Al8C2S5O3 (space group P1, triclinic) | MACE-MPA-0 (machine-learned potential) (remark: doubtful: the cell and its end members may not have kept one structure) | Al4CO4–Al4CS4 mixing energy (Cmc21 endmembers as reference): 78.64 meV per atom